Simulation summary

1. stepped silicon (001)-(2×1) surface, rebonded SB edge structure, all other surface sites capped by H, reaction SiHCl3(g) → SiHCl2* + Cl* (dissociative adsorption) at the two atoms of the upper terrace's last dimer (bare Si and bare Si), 4.73 nm² surface cell: r²SCAN+rVV10 (remark: not checked against measurements; a bare dimer is flat rather than buckled in some state) pre-reaction adsorption energy, negative when bound -0.34 eV, reaction energy relative to the separated reactants -2.33 eV
2. OH-terminated α-cristobalite SiO$_2$(101), 4.9 single SiOH/nm², reaction O-TaCl4* + ZnEt2 → O-TaEtCl3* + ZnEtCl (ligand swap with a co-reactant; following O-H* + TaCl5 → O-TaCl4* + HCl; the grafted Ta is bonded to one O and one OH of the surface), 1.63 nm² surface cell: rev-vdW-DF2//r²SCAN+rVV10 (remark: not checked against measurements) pre-reaction adsorption energy, negative when bound -0.55 eV, energy of reaction between isolated reactants and isolated products -0.13 eV, E(separated products, best site found) − E(separated reactants) -0.26 eV, pre-desorption reaction energy, from separated reactants to adsorbed products -0.75 eV, E$_{des}$ of the gaseous product 0.62 eV
3. hydrogen-covered silicon (001) 2×1 surface, reaction Si3H8(g) + H* → Si2H5* + SiH4(g) (exchange with a surface group; the molecule's Si atom gives one of its own H atoms to the leaving group, and takes the surface's) at a surface Ge atom next to Si, 2.36 nm² surface cell: ωB97M-V//r²SCAN+rVV10 (remark: not checked against measurements) pre-reaction adsorption energy, negative when bound -0.61 eV, energy of reaction between isolated reactants and isolated products -0.62 eV, pre-desorption reaction energy, from separated reactants to adsorbed products -0.90 eV, E$_{des}$ of the gaseous product 0.28 eV